LaNi8P5 (space group Pmmn)
functional: r²SCAN
electrons per atom (filled shells, La 5d): 2.4
band centre from the Fermi level (filled shells, La 5d): -3.59 eV
electrons per atom (filled shells, La 4f): 0.3
band centre from the Fermi level (filled shells, La 4f): -2.01 eV
electrons per atom (filled shells, Ni 3d): 8.9
band centre from the Fermi level (filled shells, Ni 3d): -2.62 eV

Hf4BN3 (space group Pm-3m)
functional: r²SCAN
electrons per atom (filled shells, Hf 5d): 2.5
band centre from the Fermi level (filled shells, Hf 5d): -4.28 eV
electrons per atom (filled shells, B 2p): 2.6
band centre from the Fermi level (filled shells, B 2p): -2.98 eV
electrons per atom (filled shells, N 2p): 4.1
band centre from the Fermi level (filled shells, N 2p): -5.37 eV

Sr2Pd2Cu (space group Immm)
functional: r²SCAN
electrons per atom (filled shells, Pd 4d): 9.6
band centre from the Fermi level (filled shells, Pd 4d): -2.87 eV
electrons per atom (filled shells, Cu 3d): 9.8
band centre from the Fermi level (filled shells, Cu 3d): -2.52 eV

Ti6CSb2 (space group I4/mmm)
functional: r²SCAN
electrons per atom (filled shells, Ti 3d): 3.0
band centre from the Fermi level (filled shells, Ti 3d): -1.78 eV
electrons per atom (filled shells, C 2p): 3.4
band centre from the Fermi level (filled shells, C 2p): -3.87 eV
electrons per atom (filled shells, Sb 5s): 1.5
band centre from the Fermi level (filled shells, Sb 5s): -10.78 eV

Ag4AuBi (space group Pmma)
functional: r²SCAN
electrons per atom (filled shells, Ag 4d): 9.9
band centre from the Fermi level (filled shells, Ag 4d): -4.81 eV
electrons per atom (filled shells, Au 5d): 9.8
band centre from the Fermi level (filled shells, Au 5d): -4.51 eV
electrons per atom (filled shells, Bi 6s): 1.9
band centre from the Fermi level (filled shells, Bi 6s): -11.08 eV

Sc3Ga4Al2 (space group C2/m)
functional: r²SCAN
electrons per atom (filled shells, Al 3p): 2.2
band centre from the Fermi level (filled shells, Al 3p): -3.72 eV

Tb2O2Te (space group I4/mmm)
functional: r²SCAN
electrons per atom (filled shells, Te 5p): 4.7
band centre from the valence band top (filled shells, Te 5p): -1.98 eV

La3ZnGaSe7 (space group P6_3)
functional: r2SCAN+rVV10
electrons per atom (filled shells, La 5d): 1.8
electrons per atom (filled shells, La 4f): 0.2
band centre from the valence band top (filled shells, La 4f): -1.43 eV
electrons per atom (filled shells, Zn 3d): 10
band centre from the valence band top (filled shells, Zn 3d): -7.10 eV
electrons per atom (filled shells, Ga 4s): 1.0